{"compound": "monoclinic Ac4SiGeI4", "space_group": "P2/m", "system": "(001) plane strained biaxially by +2.4%, remaining dimensions unchanged", "method": "rev-vdW-DF2", "energy relative to the unstrained cell [meV/atom]": 9.432, "mean in-plane stress, positive in tension [GPa]": 1.491}
{"compound": "trigonal Ge2Bi2S5", "space_group": "P-3m1", "system": "P-3m1 chemical order, 14% hetero-pairs", "method": "DFT (LDA)", "remark": "doubtful: it includes the strain energy of another functional's geometry", "energy relative to the P-3m1 order with 29% unlike pairs [meV/atom]": 52.86}
{"compound": "orthorhombic Zr6TiV3Ag2", "space_group": "Cmmm", "method": "SevenNet-l3i5 (machine-learned potential)", "formation energy [eV per atom]": 0.01}
{"compound": "Y2ScRu9", "space_group": "R-3m", "method": "SevenNet-0 (machine-learned potential)", "shear modulus (Hill average) [GPa]": 27.93, "Young's modulus (Hill average) [GPa]": 80.17, "elastic constant C11 [GPa]": 255.5, "elastic constant C12 [GPa]": 188.7, "elastic constant C13 [GPa]": 172.0, "elastic constant C33 [GPa]": 283.6}
{"compound": "Hf2Zr2SSe7", "space_group": "P3m1", "method": "DFT-HSE06", "calculated band gap [eV]": 0.93}
{"compound": "Al5Ga2P6As", "space_group": "R3m", "method": "DFT-r2SCAN", "calculated smallest direct gap [eV]": 2.173}
{"compound": "orthorhombic MgYAu2", "space_group": "Amm2", "method": "PET-OMAD-S (machine-learned potential)", "elastic Debye temperature [K]": 193.7}
{"compound": "CaLaAuGa", "space_group": "P-43m", "method": "SCAN+rVV10", "remark": "doubtful: it includes the strain energy of another functional's geometry", "energy relative to the F-43m order [meV/atom]": 32.70}
{"compound": "C40 VSi2", "system": "uniaxial ε_[0001] = +2%, ε_⊥ = 0", "method": "DFT-r2SCAN", "density of states within about 0.2 eV of the Fermi level [states/eV per atom]": 0.581, "uniaxial stress, positive in tension [GPa]": 8.780}
{"compound": "Cu2CdSiS2Se2", "space_group": "C2", "method": "DFT-HSE06", "mean electron effective mass [electron masses]": 0.18}
{"compound": "AlGaO3", "space_group": "C2/c", "method": "DFT-PBEsol", "mean electron effective mass [electron masses]": 0.32}
{"compound": "rhombohedral LuAsO3", "space_group": "R3m", "method": "DFT-r2SCAN", "bulk modulus [GPa]": 83}
{"compound": "IrCo2Ni8", "space_group": "C2/m", "system": "-3% uniaxial strain along [010], other dimensions held", "method": "DFT-PBEsol", "calculated band gap [eV]": 0.00}
{"compound": "Cs2Rb2Mg4Sb3As", "space_group": "I4mm", "method": "PET-OMAD-S (machine-learned potential)", "elastic constant C44 [GPa]": 8.24, "Poisson's ratio (Hill average)": 0.245, "longitudinal speed of sound in a polycrystal [km/s]": 2.978, "transverse speed of sound in a polycrystal [km/s]": 1.731, "elastic Debye temperature [K]": 178.2}
{"compound": "tetragonal Fe7InCN", "space_group": "P42/mmc", "method": "DFT-HSE06", "calculated band gap [eV]": 0.00}
{"compound": "hexagonal LaNi", "space_group": "P63/mmc", "experiment": "LaNi (Cmcm): formation enthalpy -49.6 kJ/mol (298 K, high temperature calorimetry)", "method": "RPA@r2SCAN", "formation energy [eV per atom]": -0.18}